{"compound": "Hf3Zr3NiBi2", "space_group": "P-62m", "method": "r2SCAN meta-GGA", "L* (CIELAB colour)": 76, "CIELAB a*": -2, "CIELAB b*": 6, "metric chroma C*ab": 6}
{"compound": "MoFe3", "space_group": "P4/mmm, no. 123", "method": "r2SCAN meta-GGA", "interband ε2 at 0.5 eV": 73, "interband ε2 at 0.75 eV": 63, "interband ε2 at 1 eV": 43, "interband ε2 at 1.25 eV": 36, "interband ε2 at 1.5 eV": 32, "interband ε2 at 2 eV": 25}
{"compound": "ScPd4Al3", "space_group": "R-3m, no. 166", "method": "r2SCAN meta-GGA", "interband ε2 at 3 eV": 8.5, "interband ε2 at 5 eV": 7.2}
{"compound": "CoMoF6", "space_group": "R-3", "method": "r2SCAN+U", "hole effective mass in the ab plane [m_e]": 4.3, "mh* (∥ c) [m_e]": 5.0}
{"compound": "IrAsTe", "space_group": "P21/c, no. 14", "method": "r2SCAN shifted to the HSE06 gap", "refractive index n for 589 nm light polarised at 46° to the c axis": 4.91, "b-axis refractive index at 589 nm": 5.26, "refractive index at 589 nm for light polarized at 32° to a": 5.55}
{"compound": "Cu5Ga6", "space_group": "Immm, no. 71", "method": "r2SCAN meta-GGA", "product of resistivity and electron mean free path along the least favourable axis [×10⁻¹⁶ Ω m²]": 11.9}
{"compound": "Y2In", "space_group": "Pnma, no. 62", "method": "r2SCAN meta-GGA", "Y 4d electron count per atom (filled states)": 2.0, "occupied Y 4d band centre relative to EF [eV]": -1.44, "In 5s electron count per atom (filled states)": 1.2, "occupied In 5s band centre relative to EF [eV]": -5.77, "In 5p electron count per atom (filled states)": 2.6, "occupied In 5p band centre relative to EF [eV]": -1.71}
{"compound": "Ba2PuPoO6", "space_group": "C2/m, no. 12", "method": "r2SCAN shifted to the HSE06 gap", "refractive index in the long-wavelength limit": 2.16, "high-frequency dielectric constant ε∞": 4.68, "refractive index at a wavelength of 589 nm": 2.24, "long-wavelength birefringence": 0.062, "optical birefringence at 589 nm": 0.090, "absorption threshold for vertical transitions at α = 1 μm⁻¹ [eV]": 3.20}
{"compound": "NdNiGe2", "space_group": "Cmcm, no. 63", "method": "r2SCAN meta-GGA", "incompressibility [GPa]": 106}
{"compound": "ScNiCuSi2", "space_group": "I-4m2, no. 119", "method": "r2SCAN meta-GGA", "Si 3p electron count per atom (filled states)": 3.3, "occupied Si 3p band centre relative to EF [eV]": -3.86}
{"compound": "Y3Al2Sn4", "space_group": "C2/m, no. 12", "method": "r2SCAN meta-GGA", "L* (CIELAB colour)": 79, "CIELAB a*": -1, "CIELAB b*": -1, "metric chroma C*ab": 1}
{"compound": "Nb3WIr4", "space_group": "Pmmm, no. 47", "method": "r2SCAN meta-GGA", "V/N [Å^3/atom]": 15.6}
{"compound": "Y5Cu4Zn", "space_group": "P4/mmm", "method": "r2SCAN meta-GGA", "ε′(633 nm)": -1.7, "Im(ε) at 633 nm": 7.8}
{"compound": "La2MgPt6B", "space_group": "R-3m, no. 166", "method": "r2SCAN meta-GGA", "interband ε2 at 3 eV": 14, "interband ε2 at 5 eV": 8.9}
{"compound": "CaCu3Cr2Sb2O12", "space_group": "Pn-3", "method": "r2SCAN+U", "principal component of the electric field gradient at the calcium site [×10²¹ V/m²]": 0.00, "principal component of the electric field gradient at the copper site [×10²¹ V/m²]": -9.30, "η of the EFG at Cu": 0.22, "magnitude of the Cu quadrupole coupling constant [MHz]": 49.5, "frequency of the uppermost Cu NQR line [MHz]": 24.9, "principal component of the electric field gradient at the chromium site [×10²¹ V/m²]": -0.79}
{"compound": "CaHfWO6", "space_group": "P-31c, no. 163", "method": "r2SCAN meta-GGA", "electron band mass [m_e]": 2.80}
{"compound": "Rb2EuMgSb2", "space_group": "P-4m2, no. 115", "method": "r2SCAN+rVV10 shifted to the HSE06 gap", "refractive index in the long-wavelength limit": 2.50, "high-frequency dielectric constant ε∞": 6.26, "refractive index at a wavelength of 589 nm": 2.83, "long-wavelength birefringence": 0.082, "optical birefringence at 589 nm": 0.180, "absorption threshold for vertical transitions at α = 1 μm⁻¹ [eV]": 1.71}
{"compound": "CuHf4S8", "space_group": "F-43m, no. 216", "method": "r2SCAN meta-GGA", "nearest-neighbour Cu–S distance [angstrom]": 2.29, "nearest-neighbour Hf–S distance [angstrom]": 2.53}
{"compound": "Ba2IrTaO6", "space_group": "Fm-3m, no. 225", "method": "r2SCAN meta-GGA", "nearest-neighbour Ta–O distance [angstrom]": 1.99, "nearest-neighbour Ir–O distance [angstrom]": 2.07, "nearest-neighbour Ba–O distance [angstrom]": 2.87}
{"compound": "Rb3KNp2Te6", "space_group": "C2/m, no. 12", "method": "r2SCAN+rVV10", "average Rb Bader charge [e]": 0.78, "average K Bader charge [e]": 0.78, "average Np Bader charge [e]": 1.73, "average Te Bader charge [e]": -1.10}
{"compound": "La2CoAu", "space_group": "Amm2, no. 38", "method": "r2SCAN meta-GGA", "principal component of the electric field gradient at the cobalt site [×10²¹ V/m²]": 7.23, "η of the EFG at Co": 0.65, "magnitude of the Co quadrupole coupling constant [MHz]": 73.4, "frequency of the uppermost Co NQR line [MHz]": 15.0}
{"compound": "Ra2CeReO6", "space_group": "Fm-3m, no. 225", "method": "r2SCAN+U", "formation energy relative to the convex hull [meV/atom]": 0.0, "ρ [g/cm^3]": 9.22}
{"compound": "Ag(C6H6N4)(PF6)", "space_group": "P-1, no. 2", "method": "r2SCAN+rVV10", "me* (8° from [1−10]) [m_e]": 0.84, "me* (9° from [110]) [m_e]": 3.6}
{"compound": "Cs5AuPoO2", "space_group": "P4/mmm, no. 123", "method": "r2SCAN+rVV10 shifted to the HSE06 gap", "ordinary-ray index of refraction at a wavelength of 589 nm": 1.99, "nc(589 nm)": 2.14}